We ran PET-OMAD-S (machine-learned potential) on intermetallic Ti3CoIr2Al6 (space group #65) (under 5 GPa pressure) (remark: without LO-TO splitting) and found that its highest-frequency Γ mode without LO–TO splitting is 372 1/cm.

We ran PET-OMat-S (machine-learned potential) on RbICl2 (space group R-3m) (remark: without LO-TO splitting) and found that its highest-frequency Γ mode without LO–TO splitting is 247 1/cm.

When titanium cobalt phosphide (Ti4CoP) (space group #97) is calculated with PET-OMat-S (machine-learned potential) (remark: without LO-TO splitting), the highest-frequency Γ mode without LO–TO splitting is 376 1/cm.

When CdGaBiTe (space group R3m) is calculated with r²SCAN (remark: without LO-TO splitting), the highest-frequency Γ mode without LO–TO splitting is 186 1/cm.

We ran GAM on intermetallic TiNbNi2Zn2 (space group #164) (under 20 GPa pressure) (remark: without LO-TO splitting) and found that its highest-frequency Γ mode without LO–TO splitting is 368 1/cm.

When intermetallic ZrAuAl (space group #216) is calculated with PBEsol0 (remark: without LO-TO splitting), the highest-frequency Γ mode without LO–TO splitting is 270 1/cm.

We ran r2SCAN+D3(BJ) on SbGaSSe2 (space group #160) (remark: without LO-TO splitting) and found that its highest-frequency Γ mode without LO–TO splitting is 406 1/cm.

When ordered PtSSe0.5Te0.5 (space group #6) is calculated with rVV10 (remark: without LO-TO splitting), the highest-frequency Γ mode without LO–TO splitting is 277 1/cm.

We ran r²SCAN on intermetallic NiCu4 (space group #87) (remark: without LO-TO splitting) and found that its highest-frequency Γ mode without LO–TO splitting is 246 1/cm.

We ran PBEsol on bismuth molybdenum nitride (BiMoN3) (space group #63) (under biaxial strain of -1% in the (001) plane) (remark: without LO-TO splitting) and found that its highest-frequency Γ mode without LO–TO splitting is 866 1/cm.

We ran PET-MAD-S 1.6 (machine-learned potential) on AlBAs2 (space group #115) ((001) in-plane biaxial strain of +1.5%, no out-of-plane cell relaxation) (remark: without LO-TO splitting) and found that its highest-frequency Γ mode without LO–TO splitting is 629 1/cm.

We ran PBEsol on potassium thallium fluoride (K4TlF5) (space group #79) (remark: without LO-TO splitting) and found that its highest-frequency Γ mode without LO–TO splitting is 223 1/cm.